Computed values

PBE gives a (111) slab of SmOs₂B₂ (Fddd) a PBE-calculated energy barrier ΔE‡ for splitting an incoming N₂ gas molecule of 0.40 eV, a PBE energy barrier for N₂ dissociation from the molecularly adsorbed state of 1.39 eV, a DFT-PBE adsorption energy E_ads of intact N₂ of -1.36 eV and a PBE energy of N₂ fragments co-adsorbed on neighbouring sites of -1.23 eV.